First-principles data

Q: What does r2SCAN on r2SCAN+rVV10 geometries give for a surface Ru atom (bonded to 9 Ru, and to O of the adsorbate; level with the adsorbate-free surface's top heavy atom) beside reacted HCOOH (split into CHO2 (on Ru) and H (on Ru)) on clean Ru(0001) (at a coverage of 0.99/nm²) (remark: other products may be lower)?
A: The Bader atomic charge q(Ru) in the electronic ground state is 0.18 e and the net Bader charge of the core-ionized ruthenium atom, core-hole charge included is -0.12 e.